Simulation summary

| compound | space group | system | theory | remark | surface formation energy [J/m²] |
|---|---|---|---|---|---|
| Ag4 Ba1 Sb2 | P4_2/mnm | (001) facet, d_slab = 11.2 Å | r²SCAN+SOC | doubtful: it includes the strain energy of another functional's geometry | 0.61 |
| Pb5 S1 Se2 Te2 | Immm | (100) facet, d_slab = 8.8 Å | r²SCAN | - | 0.24 |
| Rh2Ni | P-3m1 | (10-10) surface, 4.6 Å film | HSE06 | doubtful: it includes the strain energy of another functional's geometry | 2.10 |
| BaPb3 | R-3m | (0001) surface, 5.7 Å film | optB88-vdW | doubtful: it includes the strain energy of another functional's geometry | 0.42 |
| Au2 Rh1 Sc1 | I-4m2 | (100) facet, d_slab = 4.0 Å | BLYP | doubtful: it includes the strain energy of another functional's geometry | 1.05 |
| Ir1 Ru5 | P-62m | (10-10) facet, d_slab = 4.0 Å | SCAN+rVV10 | doubtful: it includes the strain energy of another functional's geometry | 3.67 |
| Ge1 La1 Pt2 | Cmcm | (100) facet, d_slab = 10.2 Å | SCAN+rVV10 | doubtful: it includes the strain energy of another functional's geometry | 1.39 |
| Co1 Ni4 | R-3m | (10-11) facet, d_slab = 4.2 Å | r²SCAN | - | 2.55 |
| Cr1 Ti1 V2 | P4/mmm | (110) facet, d_slab = 8.3 Å | mBEEF | doubtful: it includes the strain energy of another functional's geometry | 2.23 |
| Ir1 Ti1 V2 | F-43m | (110) facet, d_slab = 8.5 Å | r²SCAN+D3(BJ)-ATM+SOC | doubtful: it includes the strain energy of another functional's geometry | 3.06 |
| Hf1 Mo4 Ta5 | P4/mmm | (110) facet, d_slab = 4.5 Å | PBEsol | - | 2.71 |
| LaHfSbO6 | P312 | (11-20) surface, 8.1 Å film | HSE06 | - | 1.33 |
| RbY2TlS4 | P-6m2 | (11-20) surface, 8.0 Å film | PBEsol | - | 0.64 |
| CuCd2InS4 | I-42m | (100) surface, 11.3 Å film | r²SCAN | - | 1.01 |
| B1 C1 Pd1 Y1 | P4/nmm | (100) facet, d_slab = 5.6 Å | BEEF-vdW | doubtful: it includes the strain energy of another functional's geometry | 1.82 |
| Al5 Co6 Ta1 | Cmmm | (010) facet, d_slab = 18.3 Å | PBEsol | - | 2.05 |
| tellurium | P3_121 | (0001) facet, d_slab = 4.0 Å | PBEsol | - | 0.61 |
| Au1 Ca6 Pt5 | Immm | (001) facet, d_slab = 14.7 Å | HISS | doubtful: it includes the strain energy of another functional's geometry | 0.77 |
| Ir5 Nb4 Zn1 | P4/mmm | (110) facet, d_slab = 8.1 Å | r²SCAN+SOC | doubtful: it includes the strain energy of another functional's geometry | 2.70 |
| Ir2 Sn1 U2 | P4/mbm | (100) facet, d_slab = 11.4 Å | PBEsol | - | 1.94 |
| HfZrCu3 | Cmcm | (010) surface, 12.6 Å film | r²SCAN+SOC | - | 1.86 |
| CsCl-type zirconium cobalt | - | (110) facet, d_slab = 11.1 Å | EAM (force field) | not the ground state | 1.99 |
| V8Cr | I4/mmm | (100) surface, 13.3 Å film | HSE03 | doubtful: it includes the strain energy of another functional's geometry | 2.49 |
| Ni2AuSn4 | R-3m | (11-20) surface, 6.3 Å film | HSE06 | doubtful: it includes the strain energy of another functional's geometry | 0.89 |
| Ga2 La1 Zr2 | I4/mmm | (100) facet, d_slab = 8.5 Å | r²SCAN+SOC | doubtful: it includes the strain energy of another functional's geometry | 1.51 |
| As1 Sb1 Sr3 | Pmmn | (100) facet, d_slab = 4.7 Å | PBEsol | - | 0.66 |
| Mn1 Pt2 Ta1 | I4/mmm | (100) facet, d_slab = 5.8 Å | BEEF-vdW | doubtful: it includes the strain energy of another functional's geometry | 2.23 |
| ordered Mg0.25Zn0.75O | I4/mmm | (100) facet, d_slab = 10.6 Å | rigid-ion Morse (force field) | - | 1.03 |
| K1 P2 Rb1 Zn2 | P-3m1 | (11-20) facet, d_slab = 8.1 Å | PBEsol | - | 0.53 |
| La3 Zn2 | I4/mmm | (001) facet, d_slab = 9.5 Å | PET-MAD-S 1.6 (machine-learned potential) | - | 0.71 |
| Ti2VSi3 | Amm2 | (010) surface, 9.3 Å film | PET-MAD-S 1.6 (machine-learned potential) | - | 2.34 |
| orthorhombic beryllium silicon nitride | Pna2_1 | (010) facet, d_slab = 14.4 Å | r²SCAN | - | 2.61 |